1. Y4AuAl3 (space group P4/mmm), (110) surface, 7.6 Å film: r2SCAN+SOC DOS within ~0.2 eV of EF 0.859 states/eV per atom
2. Ca2Pd3Sb2(100) surface (space group C2/m), film thickness 5.0 Å: HSE06 theoretical band-gap energy 0.0 eV